Calculated properties

formula; case; functional; remark; result
transition state for gas-phase ligand exchange between MoBr4 and Si2H6 to give MoHBr3 and SiH3SiH2Br; triplet path; ωB97X-D3(BJ); -; "bond-forming Si···Br distance 2.60 Å; Mayer bond order (MBO) of the Si–Br bond being formed 0.48"
gaseous SiBr(OMe)3⁻; doublet, anion of: bromotrimethoxysilane; ωB97X-D3(BJ); the ion is at best metastable; "r(Si-Br) 2.767 Å; center-to-ligand d_min(Si–O) 1.669 Å; longest Si(center)–O(ligand) distance 1.704 Å; smallest angle between Si–Br and Si–O bonds at the same Si atom 93 degrees; widest angle at silicon between Si–Br and Si–O bonds 155 degrees; θ_min(O–Si–O) 100 degrees"
complex of W(SiH3)Br4 with SiH3Br resulting from gas-phase silyl group transfer between WBr5 and Si2H6; doublet; ωB97X-D3(BJ); -; "silicon–bromine distance for the bond that the reaction forms 2.26 Å; MBO(Si–Br) for the bond formed during the reaction 0.97"
gaseous SiBr(OMe)2⁺; singlet, cation of: bromodimethoxosilicon; ωB97X-D3(BJ); -; "r(Si-Br) 2.105 Å; center-to-ligand Si-O separation 1.561 Å; smallest angle between Si–Br and Si–O bonds at the same Si atom 118 degrees; widest angle at silicon between Si–Br and Si–O bonds 122 degrees; θ_O-Si-O 120 degrees"
transition state for gas-phase ligand exchange between MoO2Br2 and SiH2Cl2 to give MoO2BrCl and SiH2BrCl; singlet path; ωB97X-D3(BJ); -; "bond-forming Si···Br distance 2.53 Å; Mayer bond order (MBO) of the Si–Br bond being formed 0.60"
pre-reactive complex in the gas-phase reaction of MoO2Br2 with SiH(NH2)3 to give MoH(O)2Br and SiBr(NH2)3; "singlet; second reactant: a molecular model of a hydride on nitride; surface modeled: silicon nitride"; ωB97X-D3(BJ); -; "silicon–bromine distance for the bond that the reaction forms 3.84 Å; MBO(Si–Br) for the bond formed during the reaction 0.00"
second transition state in the aqueous cleavage of the Si-Br bond of SiH3-Br by water; "3 further explicit waters, in pure water, associative path; at this point: Si-Br breaks and H transfer"; B3LYP-D4/C-PCM; -; "Si–Br distance to the leaving group 3.118 Å; abs(ν_imag) 498 cm^-1"
the intermediate in the aqueous cleavage of the Si-Br bond of SiH2(SiH3)-Br (a cluster model of silicon after a halogen's etch) by water (helped by HF); "3 further explicit waters, etchant at 1 mol/L, associative path; at this point: adduct"; B3LYP-D4/C-PCM; -; "Si–Br distance to the leaving group 2.852 Å; Si-O bond length (entering group) 1.825 Å; bond angle between the newly attached and departing groups 175 degrees"